Calculated properties

orthorhombic HfTi₂Ge(010) surface in Cmcm, #63 by r²SCAN+rVV10 => work function 3.12 eV
orthorhombic PbSc₃Te₂ in Immm, #71 by r²SCAN+rVV10 => net moment 0.00 μB per atom
Ga2GeO5 in P-1 by G0W0 from r²SCAN => theoretical excess of the least direct gap over the band gap by G0W0, before the exciton 0.10 eV
TiAl3-type NbGa₃ by DFT (r2SCAN) => energy of formation -0.35 eV per atom
tetragonal LaScAu(103) surface in P4/nmm, #129 by r²SCAN+rVV10 => work function 3.04 eV
orthorhombic Na₂AgP in Cmcm, #63 by DFT (r2SCAN) => net moment 0.00 μB per atom
trigonal CaY₂NS₂ in P3̄m1, #164, neutral nitrogen-site vacancy, N-rich chemical potentials by DFT (r2SCAN) => defect formation energy 4.28 eV
Lu8FeGe3O20 in P1 by HSEsol => energy of formation -3.00 eV per atom
PbZrO3 in Pbam, interstitial Cu by BEEF-vdW => volume that one added Cu atom takes up 14.9 Å³, change of the cell's net moment with one Cu atom added 0.00 μB
orthorhombic perovskite SrHfO₃ in Pnma, #62 by SCAN => net moment 0.00 μB per atom
tetragonal CuHg₂GaTe₄ in I4̄2m, #121 by r²SCAN+rVV10 => volume 30.6 Å³ per atom
orthorhombic LuBi₁₆Mg₇O₄₈ in Fmmm, #69 by r²SCANh => energy of formation -1.40 eV per atom